First-principles data

Formula & Space group & System & observed & Functional & Remark & Result \\
\hline
silicon(IV) oxide & Ama2 & - & SiO2 (amorphous): electron mass = 0.5 m_e (film, tunnelling effective mass, thermally grown thin oxide, Fowler-Nordheim tunnelling) & GLLB-SC & - & electron effective mass m* 0.60 m_e \\
cubic vanadium(II) oxide & - & biaxial ε∥ = +3%, (110) plane & - & LDA & - & magnetization M 0.00 μ_B/atom \\
SrNb2C2 & P2/m & biaxial ε∥ = -3%, (001) plane & - & PET-OMat-S (machine-learned potential) & - & E_strain 20.96 meV/atom; average of the two in-plane principal stresses (tension taken as positive) -6.643 GPa \\
CoAl3 & P4/mmm & biaxial ε∥ = +0.8%, (001) plane & - & r2SCAN & - & density of states within about 0.2 eV of the Fermi energy 0.416 states/eV per atom; average Fermi velocity 6.043 10⁵ m/s; E_strain 1.268 meV/atom; average of the two in-plane principal stresses (tension taken as positive) 1.859 GPa \\
Nb6AlSb & Pm-3 & - & - & PET-MAD-S 1.6 (machine-learned potential) & - & average volume per atom 18.1 Å³ per atom \\
MgV2O4 & Imma & - & - & PBE & - & ΔEf -2.36 eV per atom \\
InAlO3 & Cm & - & - & LDA & doubtful: it includes the strain energy of another functional's geometry & ΔEf -2.50 eV per atom \\
BaSrZr2O6 & P4/mmm & - & - & LDA & - & ΔEf -3.69 eV per atom \\